1. Mg2Zn2Mo5N9 (space group P3m1): r2SCAN meta-GGA density 7.42 g/cm³, energy above competing phases 34 meV/atom, cohesive energy 5.01 eV/atom, states at Fermi level 0.12 per eV per atom
2. HfTa₂Te₂ (space group I4mm): r2SCAN+rVV10 density 11.49 g/cm³, energy above competing phases 133 meV/atom, cohesive energy 6.13 eV/atom, states at Fermi level 0.36 per eV per atom